Simulation summary

HSE06 gives CaGeRu2SiSr (P4mm) a volume of 22 Å^3/atom.
r2SCAN gives BaCu2O3SeTi (P1) a lowest optical phonon frequency at Γ (imaginary shown as negative) of 81.67 cm^-1, an ε_∞ (isotropic average) of 5.718 and a directionally averaged long-wavelength refractive index of 2.391.
PET-OMAD-S (machine-learned potential) predicts that BaCaMg (P4/nmm) has a bulk modulus B_0 of 14 GPa.
HSE06 gives NiTi (P2_1/m) (under +1.2% shear between [100] and [010]) a DOS within ~0.2 eV of E_F of 0.263 states/eV per atom, an average v_F of 4.095 10⁵ m/s, an energy relative to the unstrained structure of 0.627 meV per atom and a tangential stress of 1.186 GPa.
r2SCAN gives Au3Ta (Pmmn) a heat of formation of 0.0 eV/atom.
BEEF-vdW predicts that AgCuGa2STe3 (Cm) (+3% biaxial strain parallel to (001)) has a volume of 29 Å^3/atom.
PET-OMat-S (machine-learned potential) predicts that CuAu-ordered AlAs2Ga (-2.25% biaxial strain parallel to (100)) has a volume of 23 Å^3/atom.
PBEsol gives Ag2At6AuLi3 (P31m) a heat of formation of -0.6 eV/atom.
r2SCAN predicts that Cu4S2Se3Sn2Te (P1) has a volume of 23 Å^3/atom.
vdW-DF3-opt2 predicts that La2YScO6 (P-6m2) has a single-crystal elastic constant C33 of 328.0 GPa, a single-crystal elastic constant C44 of 24.77 GPa, a highest Gamma-point phonon wavenumber of the calculated cell of 635.9 cm^-1, an energy of mixing ΔE_mix (reference states: LaYO3 and LaScO3, both in space group P-6m2) of 16.12 meV per atom, a polycrystalline Poisson's ratio ν (Hill average) of 0.351 and a longitudinal sound velocity v_l (polycrystalline) of 5.979 km/s.
r2SCAN predicts that CdZnTe2 (P-4m2) has a calculated density of 5.656 g/cm^3, an average nearest-neighbor distance of 2.707 Å, an a of 4.461 Å, a length of lattice vector c of 6.386 Å and a minimum distance from Cd to any other atom of 2.821 Å.
LDA predicts that AlCo7 (Fm-3m) (under uniaxial strain of -0.75% in the [001] direction) has a DOS within ~0.2 eV of E_F of 1.474 states/eV per atom, a spin polarization ratio near the Fermi energy of -56.92 % and a largest local spin magnetic moment μ_spin of 1.415 μ_B.
MACE-MPA-0 (machine-learned potential) gives AgO2Pd (Pmmm) (-2% biaxial strain parallel to (001)) (remark: without LO-TO splitting) a highest optical phonon frequency at Γ of 484 cm^-1.
SevenNet-0+D3(BJ) (machine-learned potential) predicts that AuClS2 (C222_1) has a heat of formation of -0.2 eV/atom.
rev-vdW-DF2 predicts that Cu2In4PSbSe4 (C222) has a volume of 27 Å^3/atom.
PET-MAD-S 1.6 (machine-learned potential) predicts that Ga2NP (Pmc2_1) has an energy of mixing ΔE_mix (reference states: GaN and GaP, both in space group P63mc) of 182.5 meV per atom.
rVV10 gives Nb2PdS4Se2 (C2/m) (under uniaxial strain of +0.5% in the [010] direction) a lowest optical phonon frequency at Γ (imaginary shown as negative) of 72.87 cm^-1.
optB88-vdW gives Cs2PdCl4 (P4/mmm) (remark: doubtful) an electron effective mass of 1.25 mₑ.
r2SCAN gives Ca2O7V2 (P-1) (+3% uniaxial deformation along [010], cell otherwise fixed) a lowest optical phonon frequency at Γ (imaginary shown as negative) of 68.90 cm^-1, an ε_∞ (isotropic average) of 3.717 and a directionally averaged long-wavelength refractive index of 1.928.
r2SCAN predicts that Bi2SnTe (I-42d) (remark: doubtful: two programs disagree under PBEsol) has an a of 6.555 Å.
PET-OMat-S (machine-learned potential) gives Ag5Zr (P4/mmm) (remark: without LO-TO splitting) a highest optical phonon frequency at Γ of 168 cm^-1.
HSE06 gives BiBrCa4Te2 (I4/mmm) (P = 2 GPa) a volume change of -5.159 %.
optB88-vdW gives Au5Y (P-62m) a calculated band gap of 0.0 eV.
HSE06 gives In2Al3P5 (I-4m2) (at 1 GPa) a lowest optical phonon frequency at Γ (imaginary shown as negative) of 62.34 cm^-1.